MVS predicts that a (100) film of BaMgAu2Zn (about 9 Å thick) has a work function of 3.34 eV.
SevenNet-0 (machine-learned potential) gives Ba3In2As2P2 (space group Cm) a bulk modulus of 29 GPa.
OFR2 predicts that orthorhombic Al6Ga2Co (space group Immm, #71) (remark: doubtful: it includes the strain energy of another functional's geometry) has a formation energy of -0.19 eV per atom.
r²SCAN+D3(BJ) predicts that Cu substituting for Al (site 2 of 2) in SrAl4O7 (space group C2/c) (1 in 16) has a substitution energy of 8.24 eV.
mBJ predicts that a neutral K self-interstitial in trigonal KCsSeF6 (space group P312, #149) (27-site supercell) has a net spin moment of the cell of 1 μB and a largest spin moment on one atom of 0.242 μB.
r2SCAN gives monoclinic In4Y2O9 (space group Cm, #8) a density of 6.738 g/cm³, a mean distance to the nearest neighbour of 2.155 Å, a lattice constant a of 13.88 Å, a lattice constant b of 3.367 Å, a lattice constant c of 8.424 Å and a β of the conventional cell of 102.1 °.
EAM (force field) gives hexagonal NiPd3 (0001) (space group P6_3/mmc, #194) (8.8 Å thick) a surface energy of 1.53 J/m².
PBEsol gives HfFeGe (space group P4/nmm) a density of states within about 0.2 eV of the Fermi level of 0.605 states/eV per atom.
PBEsol predicts that tetragonal ordered Hf0.5Zr1.5Au (space group P4mm, #99) has a calculated band gap of 0.00 eV.
PBEsol predicts that orthorhombic ordered Ba0.5Sr1.5VO4 (space group Amm2, #38) has a density of states within about 0.4 eV of the Fermi level of 0.310 states/eV per atom, a spin polarisation near the Fermi level of 69.67 %, a largest spin moment on one atom of 0.744 μB and an energy of mixing from Sr2VO4 and Ba2VO4 in the I4/mmm structure of 11.69 meV/atom.
r2SCAN gives monoclinic Mn2V6Ti (100) (space group C2/m, #12) (4.4 Å thick) (remark: doubtful) a mean distance to the nearest neighbour of 2.583 Å, a distance between the film's outermost nuclei of 3.502 Å and a shortest distance between two atoms of 2.515 Å.
HSE06 gives a neutral Cd-on-Zn antisite defect (site 2 of 3) in triclinic ordered Cd0.25Zn0.75Te (space group P1, #1) (pure-element reservoirs, 32-atom supercell) (remark: doubtful: it includes the strain energy of another functional's geometry) a formation energy of 0.09 eV.
r2SCAN predicts that trigonal SnGaBaH (11-20) (space group P3m1, #156) (11.3 Å thick) has an ionization energy of 3.83 eV.
PET-OMat-S (machine-learned potential) predicts that monoclinic Sn2CdAg2Au4 (space group Cm, #8) has a bulk modulus of 70 GPa.
r2SCAN gives tetragonal NiNb8 (space group I4/mmm, #139) a lattice constant a of 9.636 Å, a lattice constant c of 3.337 Å, a density of 8.595 g/cm³, a mean distance to the nearest neighbour of 2.782 Å and a shortest distance between two atoms of 2.773 Å.
PBEsol predicts that tetragonal Ga2PdIrLa (100) (space group P4/nmm, #129) (8.5 Å thick) has a work function of 3.86 eV.